formula; symmetry; method; E_f [eV per atom]; expt.
rhombohedral Li₂Ta₄O₁₁; R3̄c; r2SCAN; -2.98; -
rhombohedral CoPdF₆; R3̄; r2SCAN+U; -1.84; -
cubic Tl₃InF₆; Fm3̄m; r2SCAN; -2.25; -
triclinic CaLaMnSnO₆; P1; r2SCAN+U; -2.76; -
monoclinic Ba₂VOF₆; Cc; r2SCAN+U; -3.73; -
orthorhombic zinc selenite (ZnSeO₃); Pnma; r2SCAN; -1.15; ZnSeO3 (β): formation enthalpy = -652.7 kJ/mol, or -1.353 eV/atom (298 K, approximate, derived from dissolution enthalpy, acid solution calorimetry)
rhombohedral In₂(CN₂)₃; R3̄c; r2SCAN; -0.04; -
kieserite-type FeSO₄·H₂O; -; r2SCAN+U; -1.48; formation enthalpy = -297.3 kcal/mol for FeSO4(H2O), or -1.432 eV/atom (szomolnokite)
cubic perovskite CsCdF3; Pm-3m; r2SCAN; -2.73; -
hexagonal Ba₃SrRe₂O₉; P6₃/m; r2SCAN; -2.57; -
Cs2Li14Pb3O14; Immm; r2SCAN; -1.76; -
tetragonal AgCu₂SbTe₄; I4̄2m; r2SCAN+rVV10; -0.05; -
tetragonal Na₄ReO₄N; I4; r2SCAN; -1.64; -
rhombohedral CdZnSeS; R3m; r2SCAN; -0.79; -
CaNi7O12; Im-3; r2SCAN+U; -1.14; -
orthorhombic InGaP₂S₈; P222; r2SCAN+rVV10; -0.43; -
hexagonal Ba₃ZrRu₂O₉; P6₃/mmc; r2SCAN; -2.57; -
rhombohedral CdZnTe₂; R3m; r2SCAN+rVV10; -0.50; -
tetragonal HfMoO₄; I4₁/amd; r2SCAN+U; -2.93; -
monoclinic V₄O₉; C2/m; r2SCAN+U; -2.37; -
monoclinic Ga₂Ti₂O₇; P2₁/c; r2SCAN; -2.67; -
Ba6Os2ON6; R-3; r2SCAN; -0.99; -
breathing pyrochlore CuGaCr₄S₈; -; r2SCAN; -0.99; -
Mg3Ta2O8; Cmce; r2SCAN; -3.03; -
perovskite rubidium manganese fluoride; -; r2SCAN+U; -3.04; -
Ruddlesden–Popper Cs2SnI2Cl2; I4/mmm; r2SCAN+rVV10; -1.60; -
orthorhombic BiGaS₃; Ama2; r2SCAN+rVV10; -0.59; -
tetragonal Rb₃Mn₂Cl₇; I4/mmm; r2SCAN+U+rVV10; -1.99; -
VWO4; I41md; r2SCAN+U; -2.31; -
orthorhombic MnCrVO₄; Imma; r2SCAN+U; -2.37; -
trigonal BaNiTeO₆; P312; r2SCAN+U; -1.64; -
orthorhombic CrVW₂O₈; Cmmm; r2SCAN+U; -2.30; -